Sr2Pb4Te3Se3 in C2/m
functional: HSE12s
calculated energy gap: 1.51 eV

Li3NbO4 in I-43m, substitutional Zn impurity at the Nb site (Zn_Nb), 1-in-4 replacement
functional: DFT-r2SCAN
unit cell dimension a: 8.368 Å
average of the 3 shortest interatomic distances from the doping site: 1.960 Å
ΔV_atom/V_atom: -0.997 %

SrPbZr2Se6 in Pmn21
functional: SevenNet-l3i5 (machine-learned potential)
formation enthalpy: -1.29 eV/atom

TaIrSi in Pnma, substitutional Al impurity at the Si site (Al_Si), 1-in-8 replacement
functional: r2SCAN+SOC
density of states within about 0.4 eV of the Fermi energy: 0.331 states/eV per atom

Ca2LaNi in P4mm, (110) surface, 7.5 Å film
functional: DFT-r2SCAN
E_surf: 0.64 J/m²

Zr2TiSiO8 in Pm
functional: mBEEF
remark: doubtful: the cell and its end members may not have kept one structure
enthalpy of mixing ΔH_mix from the Pmn21 end members ZrTiO4 and ZrSiO4: -0.184 meV/atom

GdZnPO in R-3m
functional: DFT-PBEsol
magnetic moment per atom: 1.75 Bohr magnetons per atom

Mo3VTeSSe6 in Pm
functional: r2SCAN+D3(BJ)
density: 6.504 g cm⁻³
mean nearest-neighbour (NN) spacing: 2.489 Å
unit cell dimension a: 5.746 Å
lattice parameter b: 3.319 Å
length of lattice vector c: 13.02 Å
conventional-cell β: 90.47 degrees

TiPd3 in I4/mmm, substitutional Cu impurity at the Pd site (Cu_Pd) (site 2 of 2), 1-in-24 replacement
functional: DFT-r2SCAN
unit cell dimension a: 3.876 Å
length of lattice vector c: 7.850 Å
average of the 12 shortest interatomic distances from the doping site: 2.727 Å
ΔV_atom/V_atom: -0.627 %

Au2Rh2Ge2Se7S in Cm
functional: MACE-MPA-0 (machine-learned potential)
bulk modulus B0: 75 GPa

Ba2Cd2Sb3 in C2/m, neutral Ba-site vacancy (V_Ba) (10-fold site), calculated in a cell of 28 atoms
functional: DFT-HSE06
calculated largest energy gap near the Fermi level: 0.317 eV
calculated energy gap between occupied and unoccupied states: 0.000 eV

CaMg2PAs in P3m1, neutral Mg-site vacancy (V_Mg) (next to 1 As and 3 P), 30-site supercell, all Δμ = 0 relative to the elemental phases
functional: PET-OMat-S+D3(BJ) (machine-learned potential)
formation energy: 3.48 eV